Simulation summary

With r2SCAN, we obtain for ZnMg [Pm-3m, No. 221] a N_3d(E_F) of Zn in states/(eV·Zn atom) of 0.004.